Computed values

WC run on NiAs-type PtSb(10-10) surface (space group P63/mmc), 14.6 Å film (remark: doubtful: it includes the strain energy of another functional's geometry) finished: surface energy = 0.87 J/m2
PBE run on NiCu3, film, in (111) orientation,, about 8 Å thick, with Pt for the outermost Cu (remark: doubtful) finished: density of states within about 0.2 eV of the Fermi level = 0.992 states/eV per atom
r²SCAN+rVV10 run on GeSiN2O(100) surface (space group P21), 9.6 Å film (remark: doubtful: it includes the strain energy of another functional's geometry) finished: surface energy = 1.94 J/m2
SCAN run on zinc-blende HgSe (space group F-43m), (110) surface, 8.7 Å film finished: electron affinity = 4.79 eV